Simulation summary

- rock-salt TiC (Fm-3m): r²SCAN cell length a 4.333 Å [expt.: a = 4.31 Å (recommended value from several X-ray determinations)]
- Li8S3O (Pm-3m): PBE cell length a 5.454 Å
- ordered Hf0.5Zr0.5O2 (Cmmm), bismuth incorporated on the zirconium sublattice (Bi_Zr), 1 of 4 replaced: PBEsol cell length a 6.879 Å, unit-cell edge length b 6.878 Å, lattice constant c 3.255 Å, average bond length at the dopant site (6 nearest neighbors) 2.214 Å, relative change in volume per atom 2.409 %
- bcc iron (Im-3m), cobalt substitutional (Co_Fe), 1 of 32 replaced: PBEsol cell length a 2.790 Å, average bond length at the dopant site (8 nearest neighbors) 2.415 Å, relative change in volume per atom 0.273 %